DFT results

Crystal, Space group, Case, Method, "Nearest-neighbor distance of As in bulk, q = +1 [angstrom]", Löwdin partial charge of As in the bulk for the +1 charge state [e], Hirshfeld-projected atomic moment of arsenic in the bulk for defect charge +1 [μB]
gallium phosphide GaP, F4̄3m, "As_Ga substitutional defect at a 30° Shockley partial with P core, Burgers vector 1/6⟨112⟩, line along ⟨110⟩, glide plane (111), core structure: glide set, with its core atoms paired along the line, one defect per 15.4 Å of line", r2SCAN, 2.44, 0.32, 0.10